DFT results

| Crystal | Symmetry | Case | Theory | Remark | Surface energy per unit area [J/m²] | lab value |
|---|---|---|---|---|---|---|
| D019 WIr<sub>3</sub>(0001) surface | P6<sub>3</sub>/mmc | d<sub>slab</sub> = 11.0 Å | DFT (LDA) | doubtful: it includes the strain energy of another functional's geometry | 3.15 | - |
| VTiCN(11-20) surface | R3m | d<sub>slab</sub> = 7.4 Å | DFT-PBEsol | - | 3.13 | - |
| Ga<sub>2</sub>Al<sub>2</sub>GeO<sub>8</sub>(001) surface | C2/m | d<sub>slab</sub> = 22.9 Å | r2SCAN+D3(BJ) | doubtful: it includes the strain energy of another functional's geometry | 1.83 | - |
| RhPt(10-10) surface | R-3m | d<sub>slab</sub> = 5.5 Å | PET-OMat-S (machine-learned potential) | - | 2.08 | - |
| WMoN(11-20) surface | R3m | d<sub>slab</sub> = 5.7 Å | DFT-PBEsol | - | 3.04 | - |
| GeZrO<sub>4</sub>(100) surface | Cmmm | d<sub>slab</sub> = 9.9 Å | DFT-PBE | - | 0.83 | - |
| galena (PbS) | - | (001) surface, d<sub>slab</sub> = 6.0 Å | DFT-r2SCAN | - | 0.14 | - |
| β-Ag<sub>2</sub>Te(010) surface | - | d<sub>slab</sub> = 4.4 Å | DFT (LDA) | doubtful: it includes the strain energy of another functional's geometry | 0.46 | - |
| wurtzite GaP(10-10) surface | - | d<sub>slab</sub> = 16.8 Å | PBE+D3(BJ) | doubtful: it includes the strain energy of another functional's geometry | 0.89 | GaP (zinc-blende, F-43m): surface energy 1.9 J/m² ((110) face) |
| RuAuGe<sub>2</sub>(100) surface | Pmn2<sub>1</sub> | d<sub>slab</sub> = 7.3 Å | PW91 | doubtful: it includes the strain energy of another functional's geometry | 1.08 | - |
| TiAu<sub>4</sub>(110) surface | I4/m | d<sub>slab</sub> = 4.5 Å | DFT-r2SCAN | doubtful: it includes the strain energy of another functional's geometry | 1.10 | - |
| SrCaPCl | P4/mmm | (110) surface, 6.1 Å film | revPBE+D3(BJ) | doubtful: it includes the strain energy of another functional's geometry | 0.54 | - |
| PtNiAl3 | P3m1 | (11-20) surface, 6.2 Å film | DFT-PBEsol | doubtful: it includes the strain energy of another functional's geometry | 1.83 | - |
| Ti<sub>2</sub>AlSi<sub>3</sub>(010) surface | Amm2 | d<sub>slab</sub> = 7.2 Å | DFT-PBEsol | - | 2.29 | - |
| Nb<sub>2</sub>CN(100) surface | Imm2 | d<sub>slab</sub> = 7.5 Å | DFT-PBE | - | 2.68 | - |
| B2 TiRu(110) surface | Pm-3m | d<sub>slab</sub> = 8.7 Å | DFT-PBEsol | doubtful: it includes the strain energy of another functional's geometry | 2.85 | - |
| RbAgHfTe3 | P21/m | (010) surface, 8.3 Å film | PET-MAD-S 1.6 (machine-learned potential) | - | 0.33 | - |
| Co<sub>2</sub>GeSi(001) surface | P2<sub>1</sub> | d<sub>slab</sub> = 4.6 Å | PET-OMat-S (machine-learned potential) | - | 1.72 | - |
| anatase-type ZrO2 | I41/amd | (001) surface, 8.1 Å film | DFT (LDA) | doubtful: it includes the strain energy of another functional's geometry | 1.45 | ZrO2 (amorphous): mean surface energy 0.7 J/m² (surface enthalpy, derived from experimental data) |
| monoclinic HfO<sub>2</sub>(001) surface | P2<sub>1</sub>/c | d<sub>slab</sub> = 10.3 Å | BLYP | doubtful: it includes the strain energy of another functional's geometry | 1.06 | - |
| GeSiCSn(11-20) surface | P3m1 | d<sub>slab</sub> = 3.8 Å | DFT-PBE | - | 0.69 | - |
| InAl<sub>2</sub>AsSb<sub>2</sub>(010) surface | Cm | d<sub>slab</sub> = 6.6 Å | DFT-r2SCAN | - | 0.63 | - |
| Ge<sub>2</sub>N<sub>2</sub>O(010) surface | Cmc2<sub>1</sub> | d<sub>slab</sub> = 11.7 Å | DFT-PBE | - | 1.45 | - |
| NbWCr<sub>2</sub>N<sub>2</sub>(110) surface | P4mm | d<sub>slab</sub> = 8.5 Å | MACE-MPA-0 (machine-learned potential) | - | 1.69 | - |